Simulation summary

r2SCAN+rVV10 run on hydrogenated amorphous silicon nitride (a-SiN:H, 20 at.% H, Si44N62H26 supercell), one Xe atom, static, min.-energy site, 1 cell, d(center–nearest atom) = 2.87 Å in pristine glass, min. contact d(Xe···H) = 2.88 Å (remark: the glass is a bond-switching model) finished: Bader charge of Xe = 0.03 e, largest displacement of an atom of the glass = 0.05 Å, strain energy of the glass = 0.00 eV
r2SCAN+rVV10 run on a-SiOC (9 at.% C, H-free, Si42C10O64 supercell), one Xe atom, static, min.-energy site, 1 cell, d(center–nearest atom) = 3.56 Å in pristine glass, min. contact d(Xe···O) = 3.57 Å (remark: the glass is a bond-switching model) finished: Bader charge of Xe = 0.03 e, largest displacement of an atom of the glass = 0.02 Å, strain energy of the glass = 0.00 eV